InGaZnO4 with an amorphous structure, In atom (bonded to 5 O at 2.02 to 2.63 Å), defect-free, quenched sample 7 by DFT-r2SCAN (remark: such values missed their lab check, which had only other elements; a learned potential made the glass; the sign means little, as η is near 1) -> ¹¹⁵In quadrupolar coupling constant C_Q 44 MHz, η (EFG) 0.97
amorphous In-Ga-Zn oxide (In:Ga:Zn = 1:4:1), In atom (bonded to 6 O; 3.88 Å from the defect) at interstitial H (charge -1; as H on metal; nearest metals Ga at 1.6 Å, Ga at 2.2 Å, Ga at 3.2 Å, Ga at 3.3 Å and In at 3.4 Å) by HSE06 on r²SCAN geometries (remark: such values missed their lab check, which had only other elements; a learned potential made the glass; usually not the lowest form at this charge; includes a lasting rearrangement of the glass) -> ¹¹⁵In quadrupolar coupling constant C_Q -286 MHz
In2O3 with an amorphous structure, In atom (bonded to 5 O; 3.40 Å from the defect) at an O vacancy (charge 0; the missing O was bonded to 3 In; nearest metals In at 1.8 Å, In at 1.8 Å, In at 2.5 Å, In at 3.4 Å and In at 3.7 Å) by LAK on r²SCAN geometries (remark: such values missed their lab check, which had only other elements; a learned potential made the glass) -> ¹¹⁵In quadrupolar coupling constant C_Q -258 MHz
amorphous oxide with a metal composition of In:Ga:Zn = 10:1:1, In atom (bonded to 5 O at 2.02 to 2.22 Å), defect-free, quenched sample 2 by HSE06 on r²SCAN geometries (remark: such values missed their lab check, which had only other elements; a learned potential made the glass) -> ¹¹⁵In quadrupolar coupling constant C_Q -213 MHz
amorphous oxide with a metal composition of In:Ga:Zn = 3:1:2, In atom (bonded to 4 O; to 5 O without the defect; 3.61 Å from the defect) at interstitial H (charge -1; as a hydroxyl; nearest metals Zn at 2.5 Å, Ga at 2.9 Å, In at 2.9 Å, Ga at 2.9 Å and In at 3.0 Å) by LAK on r²SCAN geometries (remark: such values missed their lab check, which had only other elements; a learned potential made the glass; it may ionize in a larger cell; metals trap two of the electrons, and in HSE06 such forms are almost never as stable as charge +1; the sign means little, as η is near 1) -> ¹¹⁵In quadrupolar coupling constant C_Q -299 MHz
amorphous indium gallium oxide with an atomic In:Ga ratio of 1:1, In atom (bonded to 5 O at 2.06 to 2.37 Å), defect-free, quenched sample 4 by r²SCAN with semicore states (remark: such values missed their lab check, which had only other elements; a learned potential made the glass) -> ¹¹⁵In quadrupolar coupling constant C_Q 211 MHz
amorphous In-Zn oxide (In:Zn = 2:1), In atom (bonded to 5 O; 3.00 Å from the defect) at an O vacancy (charge 0; the missing O was bonded to 3 In and 1 Zn; nearest metals In at 1.7 Å, Zn at 1.8 Å, In at 2.2 Å, In at 3.0 Å and In at 3.3 Å) by LAK on r²SCAN geometries (remark: such values missed their lab check, which had only other elements; a learned potential made the glass; it may ionize in a larger cell) -> ¹¹⁵In quadrupolar coupling constant C_Q -330 MHz
amorphous indium gallium oxide with an atomic In:Ga ratio of 1:5, In atom (bonded to 5 O; 3.03 Å from the defect) at an O vacancy (charge +2; the missing O was bonded to 3 Ga; nearest metals Ga at 2.0 Å, Ga at 2.1 Å, Ga at 2.5 Å, In at 3.0 Å and Ga at 3.3 Å) by HSE06 on r²SCAN geometries (remark: such values missed their lab check, which had only other elements; a learned potential made the glass; the sign means little, as η is near 1) -> ¹¹⁵In quadrupolar coupling constant C_Q 199 MHz
amorphous indium gallium oxide with an atomic In:Ga ratio of 3:1, In atom (bonded to 5 O and 1 H; to 6 O without the defect; 2.00 Å from the defect) at an O vacancy holding two H (charge +2; as one H on metal and a hydroxyl; the missing O was bonded to 3 In; nearest metals In at 1.8 Å, In at 2.2 Å, In at 2.3 Å, In at 3.7 Å and In at 3.7 Å) by DFT-r2SCAN (remark: such values missed their lab check, which had only other elements; a learned potential made the glass) -> ¹¹⁵In quadrupolar coupling constant C_Q 137 MHz, η (EFG) 0.55
amorphous oxide with a metal composition of In:Ga:Zn = 2:1:1, In atom (bonded to 5 O at 2.06 to 2.28 Å), defect-free, quenched sample 2 by r²SCAN with semicore states (remark: such values missed their lab check, which had only other elements; a learned potential made the glass) -> ¹¹⁵In quadrupolar coupling constant C_Q 193 MHz
amorphous indium zinc oxide with an atomic In:Zn ratio of 1:1, In atom (bonded to 4 O at 2.04 to 2.21 Å), defect-free, quenched sample 1 by DFT-r2SCAN (remark: such values missed their lab check, which had only other elements; a learned potential made the glass) -> ¹¹⁵In quadrupolar coupling constant C_Q -305 MHz, η (EFG) 0.78
amorphous oxide with a metal composition of In:Ga:Zn = 5:1:6, In atom (neighbours O at 2.13, 2.22, 2.25, 2.26 and 2.31 Å; H at 1.89 Å; nearest metal Zn at 3.15 Å; 1.89 Å from the defect) at interstitial H (charge -1; as H on metal; nearest metals In at 1.9 Å, In at 2.0 Å, In at 2.2 Å, Zn at 2.9 Å and In at 3.5 Å) by DFT-r2SCAN (remark: such values missed their lab check, which had only other elements; a learned potential made the glass; usually not the lowest form at this charge; includes a lasting rearrangement of the glass) -> ¹¹⁵In quadrupolar coupling constant C_Q -173 MHz, η (EFG) 0.11
amorphous In-Ga-Zn oxide (In:Ga:Zn = 4:1:1), In atom (neighbours O at 2.12, 2.14, 2.15, 2.19 and 2.21 Å; H at 1.95 Å; nearest metal Ga at 3.09 Å; 1.95 Å from the defect) at an O vacancy holding one H (charge +1; as H on metal; the missing O was bonded to 3 In and 1 Ga; nearest metals In at 2.2 Å, In at 2.3 Å, Zn at 2.8 Å, In at 2.8 Å and Ga at 3.3 Å) by LAK on r²SCAN geometries (remark: such values missed their lab check, which had only other elements; a learned potential made the glass) -> ¹¹⁵In quadrupolar coupling constant C_Q 66 MHz, η (EFG) 0.59
amorphous In-Ga oxide (In:Ga = 2:1), In atom (bonded to 5 O; 3.14 Å from the defect) at an O vacancy holding one H (charge +1; as H on metal; the missing O was bonded to 2 In and 1 Ga; nearest metals In at 1.9 Å, In at 2.1 Å, Ga at 2.6 Å, Ga at 3.1 Å and Ga at 3.3 Å) by DFT-r2SCAN (remark: such values missed their lab check, which had only other elements; a learned potential made the glass) -> ¹¹⁵In quadrupolar coupling constant C_Q 312 MHz, η (EFG) 0.11
amorphous oxide with a metal composition of In:Ga:Zn = 5:1:3, In atom (bonded to 6 O at 2.07 to 2.41 Å), defect-free, quenched sample 4 by DFT-r2SCAN (remark: such values missed their lab check, which had only other elements; a learned potential made the glass) -> ¹¹⁵In quadrupolar coupling constant C_Q -166 MHz, η (EFG) 0.81
amorphous oxide with a metal composition of In:Ga:Zn = 2:2:1, In atom (bonded to 6 O; 3.54 Å from the defect) at interstitial H (charge -1; as H on metal; nearest metals Ga at 1.6 Å, Ga at 2.4 Å, Zn at 2.5 Å, Zn at 3.0 Å and In at 3.5 Å) by LAK on r²SCAN geometries (remark: such values missed their lab check, which had only other elements; a learned potential made the glass; usually not the lowest form at this charge; includes a lasting rearrangement of the glass) -> ¹¹⁵In quadrupolar coupling constant C_Q 280 MHz
amorphous In-Zn oxide (In:Zn = 1:3), In atom (bonded to 5 O; to 6 O without the defect; 2.69 Å from the defect) at an O vacancy (charge 0; the missing O was bonded to 2 In and 2 Zn; nearest metals In at 1.4 Å, Zn at 2.1 Å, In at 2.7 Å, Zn at 3.2 Å and Zn at 3.3 Å) by LAK on r²SCAN geometries (remark: such values missed their lab check, which had only other elements; a learned potential made the glass; includes a lasting rearrangement of the glass) -> ¹¹⁵In quadrupolar coupling constant C_Q -161 MHz
amorphous oxide with a metal composition of In:Ga:Zn = 3:1:1, In atom (bonded to 6 O; 2.74 Å from the defect) at interstitial H (charge -1; as a hydroxyl; nearest metals In at 2.5 Å, In at 2.6 Å, In at 2.7 Å, Zn at 2.8 Å and In at 2.8 Å) by HSE06 on r²SCAN geometries (remark: such values missed their lab check, which had only other elements; a learned potential made the glass; metals trap two of the electrons, and in HSE06 such forms are almost never as stable as charge +1; includes a lasting rearrangement of the glass) -> ¹¹⁵In quadrupolar coupling constant C_Q 131 MHz
amorphous oxide with a metal composition of In:Ga:Zn = 2:1:3, In atom (bonded to 6 O; 3.57 Å from the defect) at an O vacancy (charge +2; the missing O was bonded to 2 In and 1 Zn; nearest metals Zn at 2.1 Å, In at 2.2 Å, In at 2.3 Å, In at 3.3 Å and Zn at 3.5 Å) by DFT-r2SCAN (remark: such values missed their lab check, which had only other elements; a learned potential made the glass) -> ¹¹⁵In quadrupolar coupling constant C_Q 133 MHz, η (EFG) 0.74
amorphous In-Ga-Zn oxide (In:Ga:Zn = 3:2:1), In atom (bonded to 5 O at 2.00 to 2.58 Å), defect-free, quenched sample 1 by LAK on r²SCAN geometries (remark: such values missed their lab check, which had only other elements; a learned potential made the glass) -> ¹¹⁵In quadrupolar coupling constant C_Q -338 MHz
amorphous In-Ga-Zn oxide (In:Ga:Zn = 4:2:3), In atom (bonded to 5 O; 3.80 Å from the defect) at interstitial H (charge -1; as a hydroxyl; nearest metals Zn at 2.4 Å, Zn at 2.4 Å, Ga at 2.5 Å, Zn at 2.6 Å and Ga at 2.8 Å) by HSE06 on r²SCAN geometries (remark: such values missed their lab check, which had only other elements; a learned potential made the glass; it may ionize in a larger cell; metals trap two of the electrons, and in HSE06 such forms are almost never as stable as charge +1) -> ¹¹⁵In quadrupolar coupling constant C_Q 91 MHz